DFT results

- low-density a-InGaZnO<sub>4</sub> (ρ = 4.75 g/cm³), Zn atom (bonded to 4 O; 2.39 Å from the defect) at interstitial H (charge +1; as a hydroxyl; nearest metals Zn at 2.4 Å, Ga at 2.5 Å, Ga at 2.6 Å, In at 2.8 Å and In at 3.0 Å): DFT (r2SCAN) (remark: not checked against measurements; a learned potential made the glass; includes a lasting rearrangement of the glass; without the cell's charged background, about 0.2 eV higher per unit of positive charge; with the core hole its sign may differ) initial-state Zn 1s binding-energy shift (relative to its element's mean in the defect-free film) 0.43 eV, initial-state Zn 1s binding-energy shift (relative to the same atom without the defect) 0.50 eV
- a-InGaZnO (In:Ga:Zn = 1:1:2), Zn atom (bonded to 4 O; to 5 O without the defect; 2.32 Å from the defect) at interstitial H (charge +1; as a hydroxyl; nearest metals Zn at 2.3 Å, Zn at 2.6 Å, Zn at 2.6 Å, In at 2.7 Å and In at 2.8 Å): DFT (r2SCAN) (remark: not checked against measurements; a learned potential made the glass; without the cell's charged background, about 0.2 eV higher per unit of positive charge; with the core hole its sign may differ) initial-state Zn 1s binding-energy shift (relative to its element's mean in the defect-free film) 0.45 eV, initial-state Zn 1s binding-energy shift (relative to the same atom without the defect) 0.12 eV
- amorphous In-Zn oxide (In:Zn = 1:3), Zn atom (neighbours O at 1.94, 1.96 and 1.97 Å; H at 1.74 Å; nearest metal Zn at 3.03 Å; 1.74 Å from the defect) at an O vacancy holding one H (charge +1; as H on metal; the missing O was bonded to 1 In and 3 Zn; nearest metals Zn at 1.9 Å, In at 2.1 Å, Zn at 2.3 Å, Zn at 2.8 Å and Zn at 3.2 Å): DFT (r2SCAN) (remark: not checked against measurements; a learned potential made the glass; without the cell's charged background, about 0.2 eV higher per unit of positive charge; with the core hole its sign may differ) initial-state Zn 1s binding-energy shift (relative to its element's mean in the defect-free film) 0.80 eV, initial-state Zn 1s binding-energy shift (relative to the same atom without the defect) 0.51 eV
- a-InGaZnO (In:Ga:Zn = 1:1:4), Zn atom (bonded to 4 O; 3.59 Å from the defect) at an O vacancy holding one H (charge +1; as H on metal; the missing O was bonded to 2 Ga and 1 Zn; nearest metals Zn at 1.9 Å, Ga at 1.9 Å, Ga at 1.9 Å, Ga at 3.2 Å and Ga at 3.4 Å): DFT (r2SCAN) (remark: not checked against measurements; a learned potential made the glass; without the cell's charged background, about 0.2 eV higher per unit of positive charge; with the core hole its sign may differ) initial-state Zn 1s binding-energy shift (relative to its element's mean in the defect-free film) -0.03 eV, initial-state Zn 1s binding-energy shift (relative to the same atom without the defect) 0.04 eV
- amorphous oxide of In and Zn in the atomic ratio 1:1, Zn atom (bonded to 4 O; 2.52 Å from the defect) at interstitial H (charge -1; as a hydroxyl; nearest metals Zn at 2.5 Å, Zn at 2.5 Å, Zn at 2.6 Å, In at 2.6 Å and In at 2.6 Å): DFT (r2SCAN) (remark: not checked against measurements; a learned potential made the glass; metals trap two of the electrons, and in HSE06 such forms are almost never as stable as charge +1; without the cell's charged background, about 0.2 eV higher per unit of positive charge; with the core hole its sign may differ) initial-state Zn 1s binding-energy shift (relative to its element's mean in the defect-free film) -0.19 eV, initial-state Zn 1s binding-energy shift (relative to the same atom without the defect) -0.02 eV
- amorphous oxide of In and Zn in the atomic ratio 1:2, Zn atom (neighbours O at 1.89, 1.92 and 1.92 Å; nearest metal Zn at 3.06 Å; 2.65 Å from the defect) at an O vacancy (charge +2; the missing O was bonded to 1 In and 3 Zn; nearest metals In at 2.3 Å, Zn at 2.4 Å, Zn at 2.5 Å, Zn at 2.7 Å and Zn at 3.3 Å): DFT (r2SCAN) (remark: not checked against measurements; a learned potential made the glass; without the cell's charged background, about 0.2 eV higher per unit of positive charge; with the core hole its sign may differ) initial-state Zn 1s binding-energy shift (relative to its element's mean in the defect-free film) 0.73 eV, initial-state Zn 1s binding-energy shift (relative to the same atom without the defect) 0.57 eV
- amorphous In-Ga-Zn oxide (In:Ga:Zn = 5:1:3), Zn atom (bonded to 4 O; 3.02 Å from the defect) at interstitial H (charge -1; as H on metal; nearest metals In at 1.9 Å, In at 2.1 Å, Ga at 2.2 Å, Zn at 3.0 Å and Zn at 3.1 Å): DFT (r2SCAN) (remark: not checked against measurements; a learned potential made the glass; usually not the lowest form at this charge; without the cell's charged background, about 0.2 eV higher per unit of positive charge; with the core hole its sign may differ) initial-state Zn 1s binding-energy shift (relative to its element's mean in the defect-free film) 0.01 eV, initial-state Zn 1s binding-energy shift (relative to the same atom without the defect) -0.23 eV
- a-InGaZnO (In:Ga:Zn = 3:1:2), Zn atom (bonded to 4 O; 3.94 Å from the defect) at interstitial H (charge -1; as a hydroxyl; nearest metals Ga at 2.3 Å, In at 2.7 Å, In at 2.7 Å, Zn at 3.1 Å and In at 3.2 Å): DFT (r2SCAN) (remark: not checked against measurements; a learned potential made the glass; metals trap two of the electrons, and in HSE06 such forms are almost never as stable as charge +1; includes a lasting rearrangement of the glass; without the cell's charged background, about 0.2 eV higher per unit of positive charge; with the core hole its sign may differ) initial-state Zn 1s binding-energy shift (relative to its element's mean in the defect-free film) 0.48 eV, initial-state Zn 1s binding-energy shift (relative to the same atom without the defect) 0.12 eV